Computed values

[r2SCAN+rVV10] H-passivated Ge(001)-(2×1), reaction Cl(g) + H* → HCl(g) (abstraction by a radical) at a surface Ge atom, 2.56 nm² cell (remark: not checked against measurements; the path is probably at a poor site): reaction energy ΔE, separated reactants → separated products = -1.43 eV, reaction energy to the adsorbed product state, referenced to the separated reactants, before desorption = -1.67 eV, energy required to desorb the gaseous product = 0.24 eV
[PBE0-D3(BJ) on r2SCAN+rVV10 geometries] amorphous phase of Ga2O3, reaction Ga-O + HF → Ga-F + H-O of one molecule with one Ga-O bond, at one 2.01 Å bond picked as typical, with the attacked Ga bonded to 6 O, and the leaving O to 3 Ga at angles of 107° and 131° to the bond (remark: the same calculation in r2SCAN+rVV10 missed its lab check on reaction energies; a learned potential made the glass; other bonds change too; the search is unsure in glasses with a metal; the molecule falls apart with no barrier; the attacked bond doesn't fully break): reaction energy relative to the gas-phase molecule and the pristine glass (negative = exothermic) = -0.20 eV
[r2SCAN+rVV10] amorphous phase of La2O3, reaction La-O + H2O → La-OH + H-O of one molecule with one La-O bond, lowest found in a search over such bonds (remark: this method missed its lab check on reaction energies; a learned potential made the glass; the search is unsure in glasses with a metal; the attacked bond doesn't fully break): reaction energy relative to the gas-phase molecule and the pristine glass (negative = exothermic) = -2.15 eV
[HSE06-D3(BJ)//r2SCAN+rVV10] CuCl (110), ligand transfer Cl* + Zn(CH3)2 → CH3* + ZnCl(CH3), which hands CH3 to a top Cu atom (originally bonded to 3 Cl), 1.60 nm² cell (remark: not checked against measurements; the product has a lower form; the whole slab distorted, so it may not be the real surface): overall reaction energy, separated reactants to separated products = 1.24 eV, E_des(product) = 1.50 eV